DFT results

Zn3La2Ge in Pmm2, orthorhombic by DFT-r2SCAN → electronic density of states at the Fermi level N(EF) 0.66 per eV per atom
Sr2RhCuZn6 in Fm-3m by DFT-r2SCAN → electronic density of states at the Fermi level N(EF) 0.30 per eV per atom
CaAg4In8 in I4/mmm by DFT-r2SCAN → electronic density of states at the Fermi level N(EF) 0.30 per eV per atom
Sn3Sb4 in R-3m, rhombohedral by r2SCAN+rVV10 → electronic density of states at the Fermi level N(EF) 0.33 per eV per atom
AlTi2B2 in P4/mbm, tetragonal by DFT-r2SCAN → electronic density of states at the Fermi level N(EF) 0.32 per eV per atom
Au7Ag2Ge2 in Immm, orthorhombic by DFT-r2SCAN → electronic density of states at the Fermi level N(EF) 0.28 per eV per atom
PaPSe in I4/mmm by DFT-r2SCAN → electronic density of states at the Fermi level N(EF) 0.69 per eV per atom
BiAgCa4 in C2/c, monoclinic by DFT-r2SCAN → electronic density of states at the Fermi level N(EF) 0.46 per eV per atom
K2Cu2IrO6 in R-3m by r2SCAN+U → electronic density of states at the Fermi level N(EF) 0.36 per eV per atom
Ba2BiSb2 in Immm by r2SCAN+rVV10 → electronic density of states at the Fermi level N(EF) 0.43 per eV per atom
Sn2IrRuMg4 in P-6m2, hexagonal by DFT-r2SCAN → electronic density of states at the Fermi level N(EF) 0.61 per eV per atom
YAl6 in P4/nbm by DFT-r2SCAN → electronic density of states at the Fermi level N(EF) 0.19 per eV per atom
TiMo2 in Fmmm by DFT-r2SCAN → electronic density of states at the Fermi level N(EF) 0.96 per eV per atom
EuGe2 in Cmmm, orthorhombic by DFT-r2SCAN → electronic density of states at the Fermi level N(EF) 0.45 per eV per atom
LaRhAu2 in C2/c by DFT-r2SCAN → electronic density of states at the Fermi level N(EF) 0.36 per eV per atom
Pt12FeTi3 in P4/mmm, tetragonal by DFT-r2SCAN → electronic density of states at the Fermi level N(EF) 0.34 per eV per atom